Simulation summary

r2SCAN gives CaC2O2N2 (R3c) a specific heat at constant volume at 298 K of 0.764 J/(g K).